Ti₆Rh₇Al₁₆ (Fm3̄m), Co_Rh defect (site 1 of 2), 1 in 7; BEEF-vdW; near-Fermi-level density of states (DOS, window half-width ≈ 0.4 eV) 0.612 states/eV per atom
zircon-type lutetium orthovanadate (I4₁/amd), Ta_Lu defect, 1 in 6; DFT-r2SCAN; substitution energy E_sub 4.37 eV
Pd₆SnSb₂(101̄0) surface (P6̄2m), 19.3 Å film; DFT-r2SCAN; E_vac − EF 4.62 eV
MgCd₂Hg₂S₅(100) surface (Imm2), 8.2 Å film; DFT-HSE06; surface formation energy 0.35 J/m2
YRh₃P (I4mm), V_Rh× defect (12-fold site), 25-atom cell, from the pure elements; MACE-MPA-0 (machine-learned potential); formation energy E_f 1.76 eV
Cs2U2HfTiTe10 (P2/m); DFT-HSE06 (remark: doubtful: it includes the strain energy of another functional's geometry); ΔH_mix relative to CsUTiTe₅ (Pmma) and CsUHfTe₅ (Pmma) -1.672 meV per atom
LaPtPdAl₂ (P4/nmm); DFT-HSE06 (remark: doubtful: it includes the strain energy of another functional's geometry); formation energy per atom -1.16 eV/atom
Cu₃FeS₄ (I4̄2m), Bi_Fe defect, 1 in 4; DFT-r2SCAN; a 5.270 angstrom; lattice parameter c 10.50 angstrom; mean distance between the dopant and its 4 nearest neighbours 2.569 angstrom; volumetric strain based on volume per atom 3.474 %
Ti4TaRu5 (P4/mmm), (110) surface, 8.7 Å film; DFT-HSE06; calculated bandgap 0.00 eV
CaMgP (I4/mmm); DFT (LDA) (remark: without LO-TO splitting); maximum zone-center phonon frequency (no LO-TO splitting) 314 cm^-1
ScNbCo4 (F-43m), neutral O interstitial, 24-atom cell, from the pure elements; vdW-DF-cx (remark: doubtful: it includes the strain energy of another functional's geometry); formation energy E_f -1.99 eV
Nb₂Cr₃Fe (R3̄m), W_Nb defect, 1 in 8; DFT-r2SCAN; a 4.795 angstrom; lattice parameter c 12.32 angstrom; mean distance between the dopant and its 16 nearest neighbours 2.875 angstrom; volumetric strain based on volume per atom -0.837 %
RbBr₂Cl(010) surface (Cm), 12.8 Å film; DFT-HSE06; CBM depth below vacuum 3.92 eV
tin monosulfide (SnS) (Amm2), Al_Sn defect (4-fold site), 16.7% Al; r2SCAN+rVV10 (remark: doubtful: the cells may differ in a second way, such as a distortion that only some of them made, so their differences needn't come from the stated change); near-Fermi-level density of states (DOS, window half-width ≈ 0.4 eV) 0.199 states/eV per atom
VTiCN (R3m), neutral C vacancy (next to 6 V), 32-atom cell, from the pure elements; PET-OMat-S (machine-learned potential); formation energy E_f -0.37 eV
Ca₃Sc₂HfAs₆(010) surface (C2/m), 11.8 Å film; DFT-PBEsol; CBM depth below vacuum 3.77 eV